Simulation summary

intermetallic CaRh2 in Fd-3m by r2SCAN+rVV10 => crystal density 7.82 g/cc, energy relative to competing phases 6 meV atom⁻¹, E_coh 5.02 eV atom⁻¹, D(E_F) 0.84 per eV per atom
K2Zn3O4 (potassium zinc oxide) in C2/c by r2SCAN => crystal density 4.31 g/cc, energy relative to competing phases -17 meV atom⁻¹, E_coh 3.53 eV atom⁻¹
YZn8Ti7F48 in R-3 by r2SCAN0 => crystal density 3.65 g/cc, energy relative to competing phases 49 meV atom⁻¹
La2W2O9 (lanthanum tungsten oxide) in P-1 by r2SCAN+rVV10 => crystal density 7.59 g/cc, energy relative to competing phases 6 meV atom⁻¹, E_coh 6.99 eV atom⁻¹
LaCu in Cmcm, no spin by r2SCAN => crystal density 6.77 g/cc, E_coh 4.06 eV atom⁻¹, D(E_F) 0.757 per eV per atom
Mg2HgS3 (magnesium mercury sulfide) in Cmc2_1 by r2SCAN => crystal density 4.03 g/cc, energy relative to competing phases 31 meV atom⁻¹, E_coh 3.29 eV atom⁻¹
Ag2ZnSiTeS3 in Cm by r2SCAN => crystal density 4.87 g/cc, energy relative to competing phases 104 meV atom⁻¹, E_coh 3.34 eV atom⁻¹
Mg2Al7 in C2/m by r2SCAN => crystal density 2.56 g/cc, energy relative to competing phases 29 meV atom⁻¹, E_coh 3.16 eV atom⁻¹, D(E_F) 0.36 per eV per atom